Simulation summary

Task: estimate the PBEsol result for NaTi2O4 [Fd-3m].
Answer: density 3.797 g/cm³, mean distance to the nearest neighbour 2.026 Å, lattice constant a 8.615 Å and mean distance from Na to its 4 nearest neighbours 2.141 Å

Task: estimate the PBE result for the (10-10) face of delafossite CuInO2 [R-3m] (4.8 Å thick film).
Answer: mean distance to the nearest neighbour 1.883 Å, distance between the film's outermost nuclei 4.335 Å and shortest distance between two atoms 1.720 Å

Q: What does LDA give for a freestanding sheet of PtS2Se2Sn?
A: The ionization energy is 5.58 eV.

Task: estimate the PBE result for B_Ge (site 2 of 2) in orthorhombic GeO2 [Cmmm] (25% B doping, +0.75% biaxial strain in the (110) plane).
Answer: lattice constant a 6.497 Å, lattice constant b 6.396 Å, lattice constant c 2.929 Å and mean distance from the doped site to its 6 nearest neighbours 2.017 Å

Task: estimate the HSE06@PBE result for N_O (next to 2 Ge and 1 Si) in orthorhombic GeO4Si [Cmmm] (1 out of 16).
Answer: calculated gap between filled and empty levels 2.545 eV, net spin moment of the cell 1 μB and largest spin moment on one atom 0.286 μB

Task: estimate the SevenNet-l3i5 (machine-learned potential) result for the (001) face of orthorhombic C2Ca [Cmcm] (9.5 Å thick film).
Answer: surface energy 0.48 J/m2

Q: What does r2SCAN give for the (100) surface of O'3-NaNiO2 [C2/m] (10.1 Å film)?
A: The surface energy is 1.27 J/m2.

Task: estimate the PBE0@PBE result for the (110) face of orthorhombic HfS4Sn [Imma] (5.1 Å thick film).
Answer: calculated smallest direct gap 3.027 eV

Task: estimate the HSE06+D3(BJ) result for the (100) face of tetragonal S2Sc2Se [I-4m2] (7.6 Å thick film).
Answer: ionization energy 6.13 eV

Q: What does LDA give for the (100) surface of MnP-type NiSi [Pnma] (5.0 Å film)?
A: The density of states within about 0.2 eV of the Fermi level is 0.704 states/eV per atom.

Task: estimate the LDA result for the (11-20) face of hexagonal Au2IrPt [P-6m2] (4.1 Å thick film).
Answer: work function 5.38 eV

Task: estimate the PBEsol result for P_C in a sheet of C (1 out of 32).
Answer: net spin moment of the cell 1 μB and largest spin moment on one atom 0.075 μB